IrO₂ (P4₂/mnm), solute Cr atoms, element-rich limits at μ_i = μ_i(pure element) or where a vacancy formation energy reaches zero, other compounds neglected by RPBE on r2SCAN geometries (remark: the same calculation in r2SCAN missed its lab check) → equilibrium activation energy Q for diffusion via Ir vacancies in the Ir-rich limit, measured from its lowest-energy site 6.10 eV, O-rich equilibrium activation enthalpy of diffusion via V_Ir, with its most stable site as the zero of energy 4.27 eV